Crystal & Case & Method & Remark & log10 of the rate of passing over the activation barrier in s⁻¹ per available site, gas reactant at 1 Torr, 150 °C & log10 of the rate of passing over the activation barrier in s⁻¹ per available site, gas reactant at 1 Torr, 250 °C & log10 of the rate of passing over the activation barrier in s⁻¹ per available site, gas reactant at 1 Torr, 350 °C & log10 of the rate coefficient in s⁻¹ for crossing the activation barrier from the adsorbed state, 150 °C & log10 of the rate coefficient in s⁻¹ for crossing the activation barrier from the adsorbed state, 250 °C & log10 of the rate coefficient in s⁻¹ for crossing the activation barrier from the adsorbed state, 350 °C \\
\hline
F-covered amorphous SiO₂ (4.1 F atoms/nm²) & ligand transfer F* + Ga(CH3)3 → CH3* + GaF(CH3)2, which hands CH3 to a top Si atom (originally bonded to 3 O and 1 F), cell area 1.45 nm² & transition-state theory on ωB97M-V//r2SCAN+rVV10 with a CCSD(T) cluster correction & r2SCAN+rVV10 missed its lab check on barriers; one patch of a glass that a learned potential made; the surface is metastable, as it has a lower form & -13.1 & -10.8 & -9.2 & -8.0 & -4.5 & -2.1 \\